Computed values

AgBaIn6 (P4/mmm, No. 123), Pt_Ag, substituted fraction x = 1/4
functional: r2SCAN
lattice parameter along the a axis: 4.948 angstrom
c-axis lattice parameter: 9.003 angstrom
mean distance between the dopant and its 8 nearest neighbours: 2.820 angstrom
relative change in mean atomic volume: -1.229 %